formula & space group & system & theory & result \\
\hline
W3Te5S & Cm & - & r2SCAN+rVV10 & lowest optical phonon at the zone centre (negative if imaginary) 34.69 cm⁻¹ \\
Na2LiMoF6 & Fm-3m & - & HISS & lowest optical phonon at the zone centre (negative if imaginary) -134.6 cm⁻¹ \\
PtHf & P4/nmm & - & HSE & lowest optical phonon at the zone centre (negative if imaginary) 64.13 cm⁻¹ \\
ZrLi2KCsTe4 & P2 & - & r²SCAN & lowest optical phonon at the zone centre (negative if imaginary) 25.22 cm⁻¹; mean electronic relative permittivity 4.410; long-wavelength refractive index (mean over directions) 2.100 \\
BeSe & P4_2/mnm & ε_[001] = +1%, uniaxial & r²SCAN & lowest optical phonon at the zone centre (negative if imaginary) 41.30 cm⁻¹; mean lattice thermal conductivity at 300 K 38.45 W/(m K); lattice thermal conductivity across the c axis at 300 K 31.23 W/(m K); lattice thermal conductivity along the c axis at 300 K 52.87 W/(m K); mean lattice thermal conductivity at 300 K with a single isotope of each element 49.70 W/(m K) \\
tetragonal BaO2 & - & ε_[110] = -0.75%, uniaxial & GGA-PBEsol & lowest optical phonon at the zone centre (negative if imaginary) 158.6 cm⁻¹ \\
CuMgP & P6_3mc & - & GGA-PBEsol & lowest optical phonon at the zone centre (negative if imaginary) 113.8 cm⁻¹ \\
PtSe & R3m & - & r²SCAN & lowest optical phonon at the zone centre (negative if imaginary) 78.89 cm⁻¹ \\